Simulation summary

With r²SCAN, we obtain for an O vacancy in a stack of monoclinic HfO2(010) between TiN(001) electrodes with 7.5 more O per nm² (7.0 Å from the electrode's outer plane at interface 2, in the monoclinic HfO2, at a site bonded to 4 Hf, 9.4×10¹³ per cm²) (remark: one site in one model; only metastable here) a shortest distance across the vacancy, Hf-Hf of 3.35 Å.
With transition-state theory on HSE06-D3(BJ)//r²SCAN+rVV10 (no better than guessing on published processes), we obtain for the initial uptake of (tert-butyl)phosphine with no inhibitor on clean p(2×2)-reconstructed Si(100) surface with asymmetric dimers compared with amorphous SiO2 bearing 4.1 OH groups per nm² (precursor supplied at 10 Pa) (remark: r2SCAN+rVV10 missed its lab check on sticking probabilities; first steps on ideal surfaces, not a film's selectivity; one patch of a glass that a learned potential made; the limits are for a further step that takes 1 s or no time; the slab has a lower form; this approach missed its lab check on selectivity; uptake on SiO2 may be too low; uptake on bare Si may be too low) a lower limit of log10 of the uptake rate on bare Si over that on SiO2 (400 °C) of 17.7, a lower limit of log10 of the uptake rate on bare Si over that on SiO2 (500 °C) of 14.1, a lower limit of log10 of the uptake rate on bare Si over that on SiO2 (600 °C) of 11.5, a upper limit of log10 of the uptake rate on bare Si over that on SiO2 (400 °C) of 20.1, a upper limit of log10 of the uptake rate on bare Si over that on SiO2 (500 °C) of 18.4 and a upper limit of log10 of the uptake rate on bare Si over that on SiO2 (600 °C) of 16.9.
Calculations on a Zn atom (bonded to 4 O; 3.60 Å from the defect) at interstitial H (charge -1; as H on metal; nearest metals Zn at 1.5 Å, Zn at 1.9 Å, Zn at 2.3 Å, In at 2.7 Å and Zn at 3.3 Å) in amorphous In-Ga-Zn oxide (In:Ga:Zn = 2:1:2) with r²SCAN (remark: such values missed their lab check; a learned potential made the glass; usually not the lowest form at this charge; includes a lasting rearrangement of the glass) yield a quadrupole coupling C_Q of ⁶⁷Zn of -22.5 MHz and a field-gradient asymmetry η of 0.72.
With dielectric-dependent range-separated hybrid r²SCAN, we obtain for Ti on Hf's site in free-standing monolayer 1T-HfS2 (remark: the defect holds the carrier little better than the perfect sheet does; no stable state was found at the charge between them; such values missed their lab check) a transition level above valence band (+2/0) of 0.21 eV, a transition level below conduction band (+2/0) of 2.84 eV and a transition level relative to the vacuum level (+2/0) of -7.28 eV.
Calculations on a free-standing (111) nanofilm (thickness 1.24 nm) of Cu (copper) (Fm-3m) (6 atomic layers thick, [10-1] transport direction, T = 300 K) with RPBE on rescaled r²SCAN geometries (remark: not checked against measurements) yield a ballistic conductance per width of 18.8 G₀/nm, a ballistic conductance per cross-sectional area of 1.14 ×10¹⁵ S/m², a ratio to the bulk's ballistic conductance per area of 1.02 and a ratio to the bulk's conductivity (at the same constant relaxation time) of 0.983.
With ωB97M-V//ωB97X-D3(BJ), we obtain for the vapor-phase elimination of atomic Br from SeOBr2 to give SeOBr (remark: not checked against measurements) a bond dissociation energy at 0 K of 1.53 eV.
With r²SCAN, we obtain for vacancy-assisted gold migration in HfN (hafnium(III) nitride) (Fm-3m) (substitutional on the N site, paired with V_N) a Bader charge of Au (in the lowest state) of -1.74 e, a magnetic moment of Au (in the lowest state) of 0.0 μB, a relaxation volume (in the lowest state) of 18.0 Å³, a shortest Au-Hf distance (in the lowest state) of 2.50 Å and a shortest Au-N distance (in the lowest state) of 3.22 Å.
Calculations on a random fcc Au0.5Pd0.5 alloy with r²SCAN yield a mean Bader charge of Au of -0.05 e and a mean Bader charge of Pd of 0.05 e.
With RPBE//rev-vdW-DF2, we obtain for surface decomposition of CH3CH2C* to CH3CHC* + H* on the Al termination of θ-CuAl2(001) (remark: the surface itself rearranges) an activation barrier from the adsorbed reactant of 1.27 eV.
Calculations on an In atom (bonded to 5 O; to 6 O without the defect; 2.24 Å from the defect) at an O vacancy (charge 0; the missing O was bonded to 2 In and 1 Ga; nearest metals Ga at 1.6 Å, In at 1.7 Å, In at 2.2 Å, Zn at 3.8 Å and In at 3.9 Å) in amorphous In-Ga-Zn-O (In:Ga:Zn = 2:1:1) with r²SCAN (remark: such values missed their lab check, which had only other elements; a learned potential made the glass) yield a quadrupole coupling C_Q of ¹¹⁵In of 209 MHz and a field-gradient asymmetry η of 0.86.
With r²SCAN on r²SCAN+rVV10 geometries, we obtain for a surface Hf atom (bonded to 6 O and H, and to C of the adsorbate; 1.5 Å below the adsorbate-free surface's top heavy atom) beside intact adsorbed HfCp(NMe2)3 on bare monoclinic HfO2(-111) (coverage 0.76 per nm²) a Bader charge of Hf (ground state) of 2.60 e and a Bader charge of Hf (with the core hole, counting its charge) of 2.73 e.
With transition-state theory on optB88-vdW//r²SCAN+rVV10, we obtain for trimethylaluminium adsorbed on amorphous Al2O3 with 7.2 OH per 100 Å² of surface (1.11 nm² periodic slab model) (remark: not checked against measurements; includes a surface proton's move; one patch of a glass that a learned potential made; the slab has a lower form) a Arrhenius activation energy of molecular desorption (250 °C) of 1.64 eV, a log10 of the rate constant of molecular desorption in s⁻¹ (150 °C) of -0.9, a log10 of the rate constant of molecular desorption in s⁻¹ (250 °C) of 2.9, a log10 of the rate constant of molecular desorption in s⁻¹ (350 °C) of 5.4 and a log10 of the rate constant of molecular desorption in s⁻¹ (450 °C) of 7.2.
Calculations on a perovskite SrTiO3 supercell of 8 formula units with 2 Ti replaced by In and 1 O removed (most stable configuration found, fully relaxed, P1 symmetry, pseudocubic a ≤ b ≤ c, clamped single-domain values at 0 K) with LDA (remark: the same calculation in r2SCAN+rVV10 missed its lab check; the cell is polar, so this may be a frozen ferroelectric's response; omits the quantum motion that keeps real SrTiO3 non-polar) yield a mean static permittivity of 83.0, a static permittivity along a of 96.9, a static permittivity along b of 90.0 and a static permittivity along c of 62.2.
Calculations on interstitial Ni at the C core of the basal 90° Shockley partial in SiC (P63mc) (4H polytype, Burgers vector 1/3⟨1-100⟩, line along ⟨11-20⟩, glide plane (0001), core structure: glide set, with the double-period reconstruction, one defect per 12.3 Å of line) with HSE06 on r²SCAN geometries (remark: not checked against measurements) yield a most stable charge state (at the core, Fermi level at mid-gap) of 0.00 e, a most stable charge state (in the bulk, Fermi level at mid-gap) of 0.00 e, a transition level above the bulk valence band (+1/0, at the core) of 1.01 eV, a transition level above the bulk valence band (0/-1, at the core) of 2.13 eV, a transition level above the bulk valence band (+2/+1, in the bulk) of 0.38 eV and a transition level above the bulk valence band (+1/0, in the bulk) of 0.70 eV.
With PBE0-D3(BJ)//ωB97X-D3(BJ), we obtain for gaseous AlS (name: aluminium monosulfide) (remark: not checked against measurements) a vertical ionization energy of 9.26 eV, an adiabatic ionization energy of 9.06 eV, a vertical electron affinity of 2.51 eV, an adiabatic electron affinity of 2.56 eV and an anion vertical detachment energy of 2.58 eV.
Calculations on an O atom (bonded to 2 In and 2 Zn; 2.73 Å from the defect) at an O vacancy holding one H (charge -1; as H on metal; the missing O was bonded to 2 In and 2 Zn; nearest metals Zn at 1.8 Å, In at 2.0 Å, Zn at 2.3 Å, In at 2.7 Å and In at 3.7 Å) in amorphous In-Ga-Zn-O (In:Ga:Zn = 5:1:6) with r²SCAN (remark: such values missed their lab check; a learned potential made the glass; it may ionize in a larger cell; metals trap two of the electrons, and in HSE06 such forms are almost never as stable as charge +1) yield a quadrupole coupling C_Q of ¹⁷O of -1.82 MHz and a field-gradient asymmetry η of 0.60.